According to MACE-MPA-0 (machine-learned potential), the Sr-Mg-Hg compound Sr₂MgHg₃ [No. 8] has a minimum optical phonon frequency ω_min at the Γ point (imaginary modes negative) of 28.16 cm^-1.
At the MACE-MPA-0 (machine-learned potential) level, the Ti-In-Al compound Ti₂InAl [No. 123] shows a minimum optical phonon frequency ω_min at the Γ point (imaginary modes negative) of 108.7 cm^-1.
According to PET-MAD-S 1.6 (machine-learned potential), NaHgS [C2/m] has a minimum optical phonon frequency ω_min at the Γ point (imaginary modes negative) of 52.54 cm^-1.
At the PBEsol level, rubidium sodium zinc fluoride (Rb₂NaZnF₆) [No. 225] shows a minimum optical phonon frequency ω_min at the Γ point (imaginary modes negative) of 80.80 cm^-1.
At the r²SCAN level, the Ir-Pd compound Ir₇Pd₂ [No. 189] shows a minimum optical phonon frequency ω_min at the Γ point (imaginary modes negative) of 76.70 cm^-1.
According to MACE-MPA-0 (machine-learned potential), Cd3Hg2SSe4 [R3m] has a minimum optical phonon frequency ω_min at the Γ point (imaginary modes negative) of 19.27 cm^-1.
At the PBEsol level, the Mg-Zn-In-Al compound MgZnInAl₂ [No. 107] shows a minimum optical phonon frequency ω_min at the Γ point (imaginary modes negative) of 69.76 cm^-1.
At the PBEsol level, the Mn-Ru-Zn compound MnRuZn₄ [No. 71] (remark: not the ground state) shows a minimum optical phonon frequency ω_min at the Γ point (imaginary modes negative) of 57.90 cm^-1.
At the PBEsol level, the Al-Mo-Rh compound Al₅MoRh₄ [No. 123] shows a minimum optical phonon frequency ω_min at the Γ point (imaginary modes negative) of 79.74 cm^-1.
At the PBEsol level, rubidium silver hafnium selenide (Rb₂Ag₂HfSe₄) [No. 21] shows a minimum optical phonon frequency ω_min at the Γ point (imaginary modes negative) of 33.33 cm^-1, a mean clamped-ion dielectric constant of 5.291 and a long-wavelength refractive index n∞ averaged over polarisation directions of 2.300.
According to r²SCAN+D3(BJ), C4Br4S3 [P-1] has a minimum optical phonon frequency ω_min at the Γ point (imaginary modes negative) of 21.90 cm^-1.
At the LDA level, hafnium vanadium cobalt silicide (HfVCoSi₂) [No. 119] (remark: doubtful) shows a minimum optical phonon frequency ω_min at the Γ point (imaginary modes negative) of -161.3 cm^-1.
According to PET-OMAD-S (machine-learned potential), the Ba-Ir-Rh-In compound BaIrRh₂In₄ [No. 166] has a minimum optical phonon frequency ω_min at the Γ point (imaginary modes negative) of 65.54 cm^-1.
According to PBEsol, chalcopyrite MgSiN2 [I-42d] has a minimum optical phonon frequency ω_min at the Γ point (imaginary modes negative) of 292.0 cm^-1, a mean clamped-ion dielectric constant of 4.482, a long-wavelength refractive index n∞ averaged over polarisation directions of 2.117 and a refractive index difference ne − no of 0.077.
At the PBEsol level, the Os-Ni-Cu compound OsNi₆Cu [No. 123] shows a minimum optical phonon frequency ω_min at the Γ point (imaginary modes negative) of 136.2 cm^-1.
According to HSE06, Y3Tl [Pm-3m] (+1.5% biaxial strain in the (111) plane, other dimensions held) has a minimum optical phonon frequency ω_min at the Γ point (imaginary modes negative) of 72.56 cm^-1.
At the PET-OMAD-S (machine-learned potential) level, PdRu6 [R-3m] shows a minimum optical phonon frequency ω_min at the Γ point (imaginary modes negative) of 64.65 cm^-1.
According to MACE-MPA-0 (machine-learned potential), magnesium lanthanum yttrium oxide (Mg₂La₃YO₈) [No. 38] has a minimum optical phonon frequency ω_min at the Γ point (imaginary modes negative) of -173.7 cm^-1.
At the PET-MAD-S 1.6 (machine-learned potential) level, the V-Ga-Pb compound V₄GaPb [No. 123] shows a minimum optical phonon frequency ω_min at the Γ point (imaginary modes negative) of 90.29 cm^-1.
According to HSE06+D3(BJ), CaBi4O6Br2 [I4/mmm] has a minimum optical phonon frequency ω_min at the Γ point (imaginary modes negative) of 29.76 cm^-1.
According to PET-OMAD-S (machine-learned potential), BaCaAg₄Ge₂S₈ [No. 16] has a minimum optical phonon frequency ω_min at the Γ point (imaginary modes negative) of 34.07 cm^-1.
According to PBEsol, titanium copper nickel boride (Ti₂Cu₄Ni₂B) [No. 139] has a minimum optical phonon frequency ω_min at the Γ point (imaginary modes negative) of -51.82 cm^-1.
At the PET-OMat-S (machine-learned potential) level, scandium chromium nitride (Sc₃CrN₄) [No. 13] (remark: not the ground state) shows a minimum optical phonon frequency ω_min at the Γ point (imaginary modes negative) of 180.0 cm^-1.
At the HSE06 level, Y2Ni3 [Cmce] shows a minimum optical phonon frequency ω_min at the Γ point (imaginary modes negative) of 57.15 cm^-1.
According to EAM (force field), the Zr-Ta compound ZrTa₇ [No. 123] has a minimum optical phonon frequency ω_min at the Γ point (imaginary modes negative) of 83.04 cm^-1.
According to PBEsol, TiSi [Cmmm] (+1% uniaxial strain along [001]) has a minimum optical phonon frequency ω_min at the Γ point (imaginary modes negative) of 148.4 cm^-1.
At the PET-OMat-S (machine-learned potential) level, manganese iron phosphide (MnFe₃P₄) [No. 25] shows a minimum optical phonon frequency ω_min at the Γ point (imaginary modes negative) of -131.3 cm^-1.
According to PET-OMat-S+D3(BJ) (machine-learned potential), Au3NbSe3Te [R3m] has a minimum optical phonon frequency ω_min at the Γ point (imaginary modes negative) of 30.06 cm^-1.
At the PBEsol level, SrPb2Se3 [Immm] shows a minimum optical phonon frequency ω_min at the Γ point (imaginary modes negative) of 47.64 cm^-1, a mean clamped-ion dielectric constant of 12.60 and a long-wavelength refractive index n∞ averaged over polarisation directions of 3.549.
At the MACE-MPA-0+D3(BJ) (machine-learned potential) level, NbOBr₂I [No. 5] shows a minimum optical phonon frequency ω_min at the Γ point (imaginary modes negative) of 37.24 cm^-1.
At the PBEsol level, lanthanum iridium palladium silicide (La₂Ir₃PdSi₄) [No. 115] shows a minimum optical phonon frequency ω_min at the Γ point (imaginary modes negative) of 73.66 cm^-1.
According to HSE06+D3(BJ), C₂₈H₂₂O₂S₄ [No. 14] (under 0.5 GPa pressure) (remark: doubtful: the cell isn't fully relaxed) has a minimum optical phonon frequency ω_min at the Γ point (imaginary modes negative) of 19.31 cm^-1.